Calculated properties

formula	symmetry	method	remark	net moment [μB/atom]
NbIn7S2	P-6m2	r2SCAN meta-GGA	-	0.00
YBiCl6	P21/m	r²SCAN+rVV10	-	0.00
ErBr3	R-3, No. 148	vdW-DF3-opt2	4f moments left out	0.00
NiMnV2O6	P1, No. 1	r²SCAN+U	-	0.00
MnFeO2	I4_1/a, No. 88	r²SCAN+U	-	0.00
Ca2PdPb	Fm-3m, No. 225	DFT (PBE)	-	0.00
MgFe3B8O16	C2	r²SCAN+U	the magnetic order is undecided	0.14
YScO3	Pnma	r²SCANh	-	0.00